Crystal; Space group; System; Method; Remark; Electron work function [eV]; lab value
GeRu; Pm-3m; (110) surface plane, 12.7 Å thick; rev-vdW-DF2; -; 5.11; -
isoferroplatinum (FePt3); -; (111) surface plane, 8.9 Å thick; vdW-DF-cx; not the ground state; 5.44; -
ordered Al0.5In0.5; P4/mmm; (101) surface plane, 7.7 Å thick; DFT (PBE); -; 3.91; -
Ag2CdLi; Fm-3m; (110) surface plane, 11.7 Å thick; r2SCAN+D3(BJ); -; 4.01; -
orthorhombic Ni2Si; -; (010) surface plane, 7.4 Å thick; DFT (PBE); -; 4.79; Ni2Si (Pnma): work function = 4.94 eV
NiSi2; Fm-3m; (111) surface plane, 15.6 Å thick; DFT (PBE); -; 4.53; NiSi2 (Fm-3m): work function = 5.03 eV
Al2CuS4; -; zinc-for-aluminum substitution (4-fold site) in a sheet, substituted fraction x = 1/8; DFT (PBEsol); doubtful; 6.65; -
Ga9Ta2Zr; C2/m; (100) surface plane, 13.8 Å thick; DFT (LDA); -; 4.32; -
C2Pa; I4/mmm; (001) surface plane, 15.2 Å thick; r2SCAN+SOC; -; 4.38; -
Co2Ni2Pt; R3m; (11-20) surface plane, 3.9 Å thick; DFT (PBEsol); -; 4.82; -
GdN; -; (001) film, about 10 Å thick, with Ti for the outermost Gd; DFT (PBE); -; 3.63; -
O5Ta2; -; (010)-cut slab, ca. 13 Å thick, outermost oxygen exchanged for sulfur; DFT (PBE); -; 4.47; -
Hf2LuZr; P-6m2; (11-20) surface plane, 6.4 Å thick; DFT (PBE); -; 3.07; -
SeTeW; Pm; free-standing 2D crystal, 3 ML; DFT (PBE); doubtful; 4.51; -
Mo2Nb; P-3m1; (0001) surface plane, 14.0 Å thick; revPBE; -; 3.75; -
Ge2Si2TiV; C2; (100) surface plane, 4.2 Å thick; DFT (LDA); -; 4.64; -